Calculated properties

Task: estimate the HSEsol result for Hg3 Pb1 S3 Te1 (Pmn2₁, No. 31).
Answer: electron effective mass 0.28 m0

Task: estimate the r²SCAN result for Ba1 O18 Si8 Sr1 (P312, No. 149).
Answer: electron effective mass 0.56 m0

Q: What does HSE12s give for Ba1 O4 Zn3 (Cmmm, No. 65)?
A: The electron effective mass is 0.37 m0.

Task: estimate the LDA result for NaLi2SeCl (I4mm).
Answer: electron effective mass 0.38 m0

Q: What does PBEsol+D3(BJ) give for Al2 As1 In1 P2 (Imm2, No. 44)?
A: The electron effective mass is 0.32 m0.

Task: estimate the BLYP result for N1 P5 Sr9 (Cm, No. 8).
Answer: electron effective mass 0.26 m0

Q: What does PBEsol give for Be1 Cd1 S1 Se1 (R3m, No. 160)?
A: The electron effective mass is 0.15 m0.

Task: estimate the r²SCAN result for S1 Se1 Te1 Zn3 (Cc, No. 9).
Answer: electron effective mass 0.14 m0

Task: estimate the LDA+U result for Ge1 Mg6 O8 (Fm3̄m, No. 225).
Answer: electron effective mass 0.37 m0

Q: What does HSE06 give for Ga1 In1 S6 Sb2 (R3, No. 146)?
A: The electron effective mass is 1.86 m0.

Task: estimate the r²SCAN result for Zn2In3AlO8 (R-3m).
Answer: electron effective mass 0.25 m0

Task: estimate the r²SCAN result for Al2 As2 Ca1 (R3̄m, No. 166).
Answer: electron effective mass 0.34 m0

Task: estimate the r²SCAN result for KNaTl2O2 (Cm).
Answer: electron effective mass 0.41 m0

Q: What does r²SCAN give for Mg1 Pb1 S1 Se1 (R3m, No. 160)?
A: The electron effective mass is 0.30 m0.

Q: What does PBEsol give for Ba2ZrPdO6 (Fm-3m) (remark: doubtful)?
A: The electron effective mass is 0.38 m0.

Q: What does LAK give for MgPbSe2 (Pmn21)?
A: The electron effective mass is 0.50 m0.